DFT results

beta-indium monoselenide, freestanding sheet, 1 layer thick; revPBE+D3; ionization potential 5.92 eV
HfZrO4 in Cmmm, (100) surface, 6.8 Å film; AM05; ionization potential 7.14 eV
vacancy-ordered double perovskite Cs2TeCl6 in Fm-3m, (111) surface, 18.1 Å film; revTPSS; ionization potential 6.02 eV
strontium nitride iodide (Sr₂NI) in R3̄m, (112̄0) face, 5.9 Å slab; DFT (PBEsol); ionization potential 2.82 eV
ordered Mg₀.₇₅Zn₀.₂₅O(112̄0) surface in R3̄m, 6.0 Å slab; DFT (PBEsol); ionization potential 4.81 eV
tin monoxide (SnO) in Pmn2₁, freestanding sheet, 2-layer slab; rVV10; ionization potential 5.31 eV [measured: SnO (P4/nmm): ionisation energy 4.65 eV (film, p-type, measured in air, photoelectron spectroscopy in air)]
Al₂NP(112̄0) surface in P3m1, 5.2 Å slab; DFT (PBE); ionization potential 5.38 eV
Ge2N2O in Cmc21, (010) surface, 11.6 Å film; DFT (PBE); ionization potential 6.61 eV